DFT results

compound & space group & case & method & result & lab value \\
\hline
Sm$_{4}$Mg$_{13}$Ni$_{4}$Cd$_{3}$ & #38 & no spin & r2SCAN & crystallographic density D$_{x}$ 4.80 g/cm^3; Fermi-level density of states 0.527 per eV per atom & - \\
Lu4BiO4I & Cmmm & - & r2SCAN & crystallographic density D$_{x}$ 9.80 g/cm^3; decomposition energy (negative if stable) 37 meV/atom; cohesive energy (E$_{coh}$) 6.17 eV per atom & - \\
MgAl$_{2}$Te$_{4}$ & #82 & - & r²SCAN+rVV10 & crystallographic density D$_{x}$ 4.34 g/cm^3; cohesive energy (E$_{coh}$) 3.45 eV per atom & - \\
NaNiF4 & P312 & - & r²SCAN+U & crystallographic density D$_{x}$ 3.50 g/cm^3 & - \\
TcClF$_{3}$ & #118 & - & r2SCAN & crystallographic density D$_{x}$ 3.29 g/cm^3; decomposition energy (negative if stable) 23 meV/atom; cohesive energy (E$_{coh}$) 4.04 eV per atom & - \\
LaFeZn$_{4}$ & #194 & - & r2SCAN & crystallographic density D$_{x}$ 7.20 g/cm^3; decomposition energy (negative if stable) 111 meV/atom; cohesive energy (E$_{coh}$) 2.61 eV per atom; Fermi-level density of states 0.53 per eV per atom & - \\
FeTaCl7 & P42/mmc & - & r²SCAN+rVV10 & crystallographic density D$_{x}$ 3.43 g/cm^3; decomposition energy (negative if stable) 54 meV/atom; cohesive energy (E$_{coh}$) 3.93 eV per atom & - \\
NaMgAlF$_{6}$ & #8 & - & r2SCAN & crystallographic density D$_{x}$ 3.03 g/cm^3; cohesive energy (E$_{coh}$) 4.97 eV per atom & - \\
LiCu$_{2}$Ga & #225 & - & r2SCAN & crystallographic density D$_{x}$ 6.87 g/cm^3; decomposition energy (negative if stable) 6 meV/atom; cohesive energy (E$_{coh}$) 3.24 eV per atom; Fermi-level density of states 0.26 per eV per atom & - \\
nickel(II) oxide (NiO) & #225 & - & r²SCAN+U & crystallographic density D$_{x}$ 6.78 g/cm^3 & density = 6.809 g/cm³ (bunsenite, X-ray) \\
Ba$_{2}$MnCl$_{6}$ & #148 & - & r²SCAN+U & crystallographic density D$_{x}$ 3.67 g/cm^3; decomposition energy (negative if stable) 47 meV/atom & - \\
Rb$_{2}$Nb$_{3}$Tc$_{3}$Te$_{6}$ & #174 & - & r2SCAN & crystallographic density D$_{x}$ 6.18 g/cm^3; decomposition energy (negative if stable) -49 meV/atom; cohesive energy (E$_{coh}$) 4.49 eV per atom & - \\
UB4 & P4/mbm & - & PBE & crystallographic density D$_{x}$ 9.59 g/cm^3; decomposition energy (negative if stable) -86 meV/atom; cohesive energy (E$_{coh}$) 6.76 eV per atom; Fermi-level density of states 0.72 per eV per atom & density = 9.32 g/cm³ (D1e, directly measured), cohesive energy = 6.36 eV per atom (tetragonal, atomization energy from thermochemical data at 298 K) \\
iodine dioxide (IO$_{2}$) & #14 & - & r²SCAN+rVV10 & crystallographic density D$_{x}$ 5.56 g/cm^3; decomposition energy (negative if stable) 12 meV/atom; cohesive energy (E$_{coh}$) 2.64 eV per atom & density = 4.97 g/cm³ \\
LuOs$_{2}$Be$_{3}$ & #191 & - & r2SCAN & crystallographic density D$_{x}$ 12.07 g/cm^3; cohesive energy (E$_{coh}$) 5.55 eV per atom; Fermi-level density of states 0.49 per eV per atom & - \\
Mg$_{2}$MoN$_{3}$ & #63 & - & r2SCAN & crystallographic density D$_{x}$ 4.41 g/cm^3; decomposition energy (negative if stable) 134 meV/atom; cohesive energy (E$_{coh}$) 4.79 eV per atom; Fermi-level density of states 0.16 per eV per atom & - \\
Eu$_{2}$ScP$_{2}$Cl & #164 & - & r2SCAN & crystallographic density D$_{x}$ 5.17 g/cm^3; decomposition energy (negative if stable) 38 meV/atom; cohesive energy (E$_{coh}$) 4.57 eV per atom; Fermi-level density of states 0.44 per eV per atom & - \\
Pb$_{2}$MnTiO$_{6}$ & #107 & - & r2SCAN & crystallographic density D$_{x}$ 8.64 g/cm^3; cohesive energy (E$_{coh}$) 5.16 eV per atom & - \\
Cu2CeK2S4 & C2/m, #12 & - & r2SCAN & crystallographic density D$_{x}$ 3.88 g/cm^3; decomposition energy (negative if stable) -10 meV/atom; cohesive energy (E$_{coh}$) 4.19 eV per atom & - \\
GdAgS$_{2}$ & #166 & - & r²SCAN+rVV10 & crystallographic density D$_{x}$ 6.40 g/cm^3; decomposition energy (negative if stable) 28 meV/atom; cohesive energy (E$_{coh}$) 4.91 eV per atom & - \\
iridarsenite (IrAs2) & P21/c & no spin & r2SCAN & crystallographic density D$_{x}$ 10.73 g/cm^3; cohesive energy (E$_{coh}$) 4.83 eV per atom & IrAs2 (P21/c): density = 10.86 g/cm³ (300 K) \\
Li7Lu3Cu2As6 & P-3m1 & - & r2SCAN & crystallographic density D$_{x}$ 6.49 g/cm^3; decomposition energy (negative if stable) 11 meV/atom; cohesive energy (E$_{coh}$) 3.72 eV per atom & - \\
SrNi$_{2}$GeP & #129 & - & r2SCAN & crystallographic density D$_{x}$ 6.06 g/cm^3; cohesive energy (E$_{coh}$) 4.36 eV per atom; Fermi-level density of states 0.603 per eV per atom & - \\
monoclinic cupric fluoride & - & - & r2SCAN & crystallographic density D$_{x}$ 4.90 g/cm^3; cohesive energy (E$_{coh}$) 3.72 eV per atom & density = 4.85 g/cm³, cohesive energy = 3.55 eV per atom (heats of formation) \\